First-principles data

Formula & Symmetry & System & Functional & Remark & Result \\
\hline
clean Pt(111) & - & bis(cyclopentadienyl)dihydridomolybdenum adsorbed, 1.07 nm² periodic slab model & rev-vdW-DF2//r2SCAN+rVV10 & this method missed its lab check on desorption; its electronic state is in doubt; the adsorbed molecule has a nearly broken bond & energy of molecular adsorption, with negative values meaning bound -2.82 eV \\
reaction chain-C6* → 2 CCC* on Al-terminated γ-TiAl(110) & - & chain-C6: a chain of bare carbon atoms & RPBE//rev-vdW-DF2 & not checked against measurements & ΔE$_{rxn}$ (species adsorbed separately) -0.50 eV \\
homogeneous gas-phase protolytic reaction between SiHCl$_3$ and CH$_3$OH producing SiHCl$_2$OCH$_3$ and HCl & - & - & r2SCAN-D4//ωB97X-D3(BJ) & the same calculation in ωB97M-V missed its lab check on activation energies & singlet TS enthalpy relative to isolated reactants (T = 298 K) 39.9 kJ mol⁻¹ \\
pair of neutral Mn and Co atoms in vacuum & - & lowest electronic state found, relative to the separated-atom limit & scalar-relativistic LDA & not checked against measurements & two-body interaction energy at 0.25 Å separation 7346.2 eV; two-body interaction energy at 0.3 Å separation 4719.9 eV; two-body interaction energy at 0.35 Å separation 3202.1 eV; two-body interaction energy at 0.4 Å separation 2270.8 eV; two-body interaction energy at 0.45 Å separation 1589.8 eV; two-body interaction energy at 0.5 Å separation 1104.3 eV \\
4H-SiC & P6$_3$mc & Mg$_{\mathrm{Si}}$–V$_{\mathrm{C}}$ complex, hk pair with h on the C sublattice and k on the Si sublattice, net magnetic moment 0 μB when the charge is 0 and 1 μB when it is -1 & HSE06 hybrid DFT & such values missed their lab check & ΔE$_{rel}$ at q = 0, initial geometry q = -1 0.48 eV; Huang–Rhys factor for lattice relaxation after the charge-state change -1 → 0, evaluated in charge state 0 10; effective phonon energy ħΩ in charge state 0, along the 0/-1 configuration coordinate 41 meV; ΔE$_{rel}$ at q = -1, initial geometry q = 0 0.43 eV; Huang–Rhys factor for lattice relaxation after the charge-state change 0 → -1, evaluated in charge state -1 9.3; effective phonon energy ħΩ in charge state -1, along the 0/-1 configuration coordinate 40 meV \\
cubic Cu & Fm-3m & substitutional-interstitial Si-O pair (Si on the Cu site), 108-site supercell, pair separation 4.02 Å, 1 common host neighbor, O coordinated by 6 Cu & RPBE on rescaled r2SCAN geometries & not checked against measurements & pair binding energy (positive when binding is favorable) 0.020 eV \\
orthorhombic (Pca2_1) Hf$_{0.5}$Zr$_{0.5}$O$_2$(001) ferroelectric capacitor with Mo(110) electrodes at zero bias & - & 8 cation planes thick, ordered alloy, bcc Mo strained to fit the film, abrupt single-domain model, polarization counted from cubic fluorite, with W in place of all the outermost cations and 1 O added for each outermost cation at its top interface, polarized toward the top interface, planes counted from the interface that the polarization points away from & r2SCAN+rVV10 & not checked against measurements & cation–anion polar displacement along the film normal in cation plane 8 0.37 angstrom \\
free-standing (111) slab of monoclinic (P21/c) ZrO$_2$ with 5 cation layers & - & surface oxygen replaced by fluorine (2 F per O), 1 O exchanged per side per 49 Å² & r2SCAN+rVV10 & not checked against measurements & in-plane surface stress τ in the direction of the 7.33 Å cell vector (positive in tension) 3.93 N/m; surface stress component perpendicular to the 7.33 Å axis (positive in tension) 2.24 N/m; absolute shear surface stress along the 7.33 Å lattice vector 0.73 N/m \\
2H-MoS$_2$ & - & H$_{\mathrm{i}}$–H$_{\mathrm{i}}$ complex, 2H polytype, at the measured lattice, charge 0, Ci symmetry, local vibrational mode: the highest of 4, mainly a stretch of H-H & DFT (PBEsol) & - & harm. freq. 3783 1/cm \\
reaction SiCl* + H* → HCl* + Si* on Co/Si-terminated CoSi(100) precovered with 16.2 Si per nm² & - & periodic surface cell of 1.17 square nanometres & harmonic transition-state theory on rev-vdW-DF2 & this method missed its lab check on clean surfaces' barriers; the surface itself rearranges; the layer rearranges into a lower form than its reference; the barrier may be far too high, as the path may not begin at the reactant's lowest pose; the layer is metastable & log10 of the backward rate constant in site⁻¹ s⁻¹ at 300 °C and unit coverages 5.3 \\
bare Si(100), with buckled dimers (p(2×2)) & - & N atom (bonded to 2 C and Sn; N-C 1.44 to 1.46 Å, N-Sn 2.06 Å; one of 2 alike) of intact adsorbed Sn(NMe2)4, coverage 0.85 per nm² & HSE06 ΔSCF on r2SCAN+rVV10 geometries & not checked against measurements; at best metastable, as a reacted form is lower & N 1s core-level shift relative to N bonded to 2 C and Sn in gas-phase Sn(NMe2)4 -0.28 eV \\
Mo(N(CH3)2)2 adsorbed on Mo(111) & - & - & rev-vdW-DF2 & - & shortest adsorbate-surface Mo-Mo bond length 2.55 angstrom; nearest surface Mo distance from adsorbate N 2.16 angstrom; d(Mo–N) in the adsorbate 2.19 angstrom; longest C–N bond in the adsorbed species 1.48 angstrom \\
gas-phase dissociation InMe2Ph⁺ → InMe2 + Ph⁺ & - & - & ωB97M-V//ωB97X-D3(BJ) & not checked against measurements & dissociation energy at 0 K 3.22 eV \\
gaseous cyclo[C(CH3)CH2CH2CH2CH2CH] & - & 10 Pa in 100 Pa of N2 & unimolecular rate theory on ωB97M(2)//PBE0-D3(BJ) & the same calculation in ωB97M-V missed its lab check on main-group rates; faster routes may be missing & log10 k$_{uni}$ (k$_{uni}$ in s⁻¹, summed over all one-step decomposition channels) at 100 °C -24.6; log10 k$_{uni}$ (k$_{uni}$ in s⁻¹, summed over all one-step decomposition channels) at 200 °C -16.6; log10 k$_{uni}$ (k$_{uni}$ in s⁻¹, summed over all one-step decomposition channels) at 300 °C -11.4; log10 k$_{uni}$ (k$_{uni}$ in s⁻¹, summed over all one-step decomposition channels) at 400 °C -7.8; decomposition temperature at a total one-step unimolecular rate of 0.01 s⁻¹ 640 °C \\
unsaturated Si bond (backing atoms Ge, Ge, Si) in the vicinity of the boundary between HfO$_2$/SiO$_2$ and Si$_{0.75}$Ge$_{0.25}$(001) constrained to the Si in-plane lattice parameter & - & 0.6 Å into the Si0.75Ge0.25 from interface 4, the lower (001) face of Si0.75Ge0.25 against SiO2, total charge 0, reaction: Si• + HF → Si-F + H & LC-ωPBE + transition-state theory with a kT/h prefactor & one path at one site in one model; a route with other bond changes is lower; the released atom ends up bonded, not free; not checked against measurements & lg(k$_f$/s⁻¹), ZPE-corrected, at 125 °C -8.3; lg(k$_f$/s⁻¹), ZPE-corrected, at 400 °C 0.6; log10(k$_{rev}$/s⁻¹) with zero-point energy correction at 125 °C -8.7; log10(k$_{rev}$/s⁻¹) with zero-point energy correction at 400 °C 0.3 \\
the reaction cyclo[C(CHCH2)CH(O)CHCHCHCH]* + O* → cyclo[C(CHCH)CH(O)CHCHCHCH]* + OH* on Ru(10-15) & - & - & r2SCAN+rVV10//rev-vdW-DF2 & the same calculation in rev-vdW-DF2 missed its lab check & activation energy relative to the separately adsorbed reactants 1.76 eV \\
one Fe atom on free-standing monolayer 1H-MoSe2 with two neighbouring empty Se columns & - & where it lands & r2SCAN+rVV10 & this method missed its lab check & d$_⊥$ from the sheet mid-plane 1.41 angstrom \\
one added water molecule (whole or as two hydroxyls) in amorphous In-Zn oxide (In:Zn = 2:1) & - & at a site beside a void where it rests at charge 0 as two hydroxyls, with O bonded to In at 2.20 Å, In at 2.31 Å, In at 2.40 Å, and O bonded to Zn at 2.02 Å, In at 2.26 Å & HSE06 hybrid DFT & a learned potential made the glass; not checked against measurements, and a related check on crystals missed; one site in one model & energy of the dissociated state (two OH groups) relative to the molecular state -0.32 eV \\
cubic Al$_3$Zr & Pm-3m & V$_{\mathrm{Al}}$ defect & PBEsol + defect scattering theory & not checked against measurements & Δρ$_0$/c in the dilute limit 4.86 μΩ cm per at.% \\
a-InGaZnO (In:Ga:Zn = 1:3:2) with one O atom replaced by F & - & average over sites & HISS & a learned potential made the glass; not checked against measurements & V_O filling energy per ½F$_2$ (charge 0 vacant, +1 occupied, ε$_F$ at the CBM, negative if energy is released) -3.88 eV; V_O filling energy per ½F$_2$ (charge +2 vacant, +1 occupied, ε$_F$ at the CBM, negative if energy is released) -5.32 eV \\
low-density a-InGaZnO$_4$ (ρ = 5.53 g/cm³) & - & O atom (bonded to 2 In and 2 Zn at 1.93 to 2.43 Å), melt-quench model no. 1, without defects & r2SCAN meta-GGA & such values missed their lab check; a learned potential made the glass & NQCC C_Q for ¹⁷O 1.82 MHz; asymmetry parameter η of the electric field gradient tensor 0.23 \\
amorphous SiO$_2$ film surface with an areal OH density of 4.1/nm² & - & RuO4 adsorbed on a full inhibitor layer of pivalic acid (bound by tBuCOOH + OH* → C5H9O2* + H2O; 2.8 per nm²), less one molecule per cell,, 1.45 nm² periodic slab model & transition-state theory on rev-vdW-DF2//r2SCAN+rVV10 & not checked against measurements; one patch of a glass that a learned potential made; the slab has a lower form; with estimated vibrations & Arrhenius parameter E$_a$ of molecular desorption at 250 °C 0.35 eV; log10 of the first-order rate constant for molecular desorption in s⁻¹ at 150 °C 11.3; log10 of the first-order rate constant for molecular desorption in s⁻¹ at 250 °C 12.1; log10 of the first-order rate constant for molecular desorption in s⁻¹ at 350 °C 12.6 \\
the gas-phase dissociation BrCl⁺ → Br + Cl⁺ & - & - & ωB97M-V//ωB97X-D3(BJ) & not checked against measurements & dissociation energy at 0 K 4.36 eV \\
gas-phase reaction Sn(NEt2)4 + HF → SnF(NEt2)3 + HNEt2 & - & - & transition-state theory on r2SCAN-D4//PBE0-D3(BJ) & not checked against measurements; the reactants first form a complex; the barrier from the reactants' complex may be much higher & log10 of the effective first-order rate constant in s⁻¹ for 100 Pa of coreactant at 400 °C 6.8 \\
gaseous Ir(CO)(py) & - & name: carbonyl(pyridine)iridium & ωB97M-V//ωB97X-D3(BJ) & not checked against measurements; a ground state's spin is unsure; spin-contaminated & electron affinity (adiabatic) 0.79 eV \\
aqueous-phase scission of the germanium–oxygen bond in Ge(OH)F$_2$-OGe(OH)$_3$ (a molecular model for GeO$_2$) by the OH⁻ ion & - & 3 additional explicit water molecules, 1 M etchant, associative pathway, not the lowest path found & ωB97M-V/C-PCM//B3LYP-D4 & this method missed its lab check & largest free energy barrier at 25 °C measured from the reactants or any preceding minimum 59.5 kJ mol⁻¹ \\
amorphous MoO$_3$, OH coverage 4.1 nm⁻² (native MoOx model) & - & reaction pyridine → C5H5N(H)* (in which the surface's O-H bond parts, with what it took from the surface in brackets), 1.46 nm² periodic slab model & ωB97M-V//r2SCAN+rVV10 & not checked against measurements; one patch of a glass that a learned potential made; other bonds change too & ΔE$_{rxn}$ (separated reactants → adsorbed products) -1.75 eV \\
β-Si3N4 & P63/m & interstitial Ir, net spin 0 μB at charge -1 and 1 μB at charge -2 & HISS & one charge is never the lowest (negative U); such values missed their lab check & vertical optical transition energy for electron ionization at q = -2 2.52 eV; E$_{em}$ for hole capture at q = -2 (vertical, if radiative) 4.10 eV \\
clean (110) surface of NiAl & - & surface Al atom (bonded to 6 Ni and 2 Al, and to N of the adsorbate; 0.2 Å above the adsorbate-free surface's top heavy atom) beside intact adsorbed tBuNH2, surface coverage 1.08 nm⁻² & RPBE ΔSCF on r2SCAN+rVV10 geometries & its lab check passed, but had no case like this & binding energy offset of the aluminum 2p3/2 photoemission peak from the substrate's own peak 0.36 eV \\
gas-phase reaction SnMe2 → SnMe + Me & - & - & a collision-limit estimate on PBE0-D3(BJ) & not checked against measurements; spin-orbit coupling is treated only roughly & maximum possible log10 k∞ at 200 °C, k∞ in s⁻¹ -7.7; maximum possible log10 k∞ at 300 °C, k∞ in s⁻¹ -3.3; maximum possible log10 k∞ at 400 °C, k∞ in s⁻¹ -0.3 \\
layered hexagonal (held flat) GaN with Zn on 12.5% of the cation sites and Zr on 12.5% of the cation sites & - & stress-free, one quasi-random Ga36Zn6Zr6N48 cell & r2SCAN meta-GGA & not checked against measurements & ΔE relative to wurtzite 316.8 meV per formula unit \\
the gas-phase dissociation GeHF2 → GeF2 + H & - & - & ωB97M-V//ωB97X-D3(BJ) & not checked against measurements & BDE at 0 K 0.93 eV \\